DFT results

| crystal | symmetry | case | theory | result |
|---|---|---|---|---|
| rhombohedral AuAlPCl | No. 160 | - | PBE+D3(BJ) | formation enthalpy -0.29 eV/atom |
| hexagonal Ta3C2Si | No. 194 | (0001) plane strained biaxially by -1.5%, remaining dimensions unchanged | PET-OMat-S (machine-learned potential) | E_strained − E_unstrained 10.29 meV per atom; mean in-plane normal stress in the tension-positive convention -8.860 GPa |
| ZrGe2SiO8 | P1 | - | PBEsol | volume 17.0 A^3/atom |
| cubic Cr3GaO | No. 221 | at a pressure of 10 GPa | PBEsol | unit-cell edge length a 3.737 angstrom; ρ_calc 7.691 g/cm3; mean nearest-neighbour distance 2.023 angstrom; distance from oxygen to the closest atom in its first coordination shell 1.869 angstrom; distance from O to its farthest first-shell neighbor 1.869 angstrom; volumetric change -3.695 % |
| rhombohedral CdZnSSe | No. 160 | - | Stillinger-Weber (force field) | volume 23.6 A^3/atom |
| rhombohedral ordered Hg0.5Zn0.5S | No. 166 | - | LDA | calculated band gap Eg 0.00 eV |
| orthorhombic ZrW2TiSi4 | No. 25 | -0.5% (100) biaxial strain | SevenNet-0 (machine-learned potential) | volume 15.7 A^3/atom |
| SnGeSi4O12 | C2 | - | HSE06@PBE | calculated lowest direct band-gap energy E_dir 5.704 eV |
| tetragonal KLi2BN2 | No. 139 | +1% (110) biaxial strain | HSE06@PBE | calculated band gap Eg 4.74 eV |
| cubic Au2Ge | No. 227 | - | PET-OMat-S (machine-learned potential) | formation enthalpy 0.19 eV/atom |
| hexagonal MoN | No. 186 | - | PBEsol | average DOS within approximately ±0.2 eV of the Fermi level 0.716 states/eV per atom; average Fermi velocity 3.709 10⁵ m/s |
| ScTeCl | - | 2D sheet, uniaxially strained by -1% along a shortest lattice vector | PBEsol | electron effective mass 0.89 m_0 |
| TiW3 | Cmmm | - | PBEsol | calculated band gap Eg 0.00 eV |
| tetragonal Hf3SnO8 | No. 115 | - | WC | electron effective mass 0.43 m_0 |
| hexagonal ZnTe | No. 186 | +2.4% (0001) biaxial strain | PBE+D3(BJ) | E_strained − E_unstrained 9.359 meV per atom; mean in-plane normal stress in the tension-positive convention 2.338 GPa |
| trigonal Cu2GaAlO4 | No. 164 | -3% (0001) biaxial strain | MACE-MPA-0+D3(BJ) (machine-learned potential) | volume 10.1 A^3/atom |